strontianite (SrCO3) in Pnma
functional: rSCAN
calculated band gap: 4.98 eV

tetragonal CuSiSb₂ in P4/mmm, #123, at 4 GPa
functional: PBEsol
calculated band gap: 0.00 eV

LiNbO2 in P63/mmc, -3.6% uniaxial strain along [0001]
functional: PBE
calculated band gap: 1.52 eV

cubic perovskite BaTiO₃
functional: HSE06
calculated band gap: 3.14 eV
experimental value: band gap = 3.41 eV (thermal gap from high-temperature equilibrium conductivity (above 600 C), conductivity minimum vs PO2)

orthorhombic TiTaCoAl₃ in Amm2, #38
functional: rSCAN
calculated band gap: 0.00 eV

orthorhombic ZrGeO₄ in Cmmm, #65, at 6 GPa
functional: GW (G0W0 from PBE)
calculated band gap: 2.98 eV

tetragonal Ba₂ZrHfO₆ in P4/mmm, #123, on the lattice of Ba2ZrTiO6
functional: PBE
calculated band gap: 3.40 eV

orthorhombic Ba₂Hf₂O₅S in Pmmm, #47, at 12 GPa
functional: PBE0@PBE
calculated band gap: 4.16 eV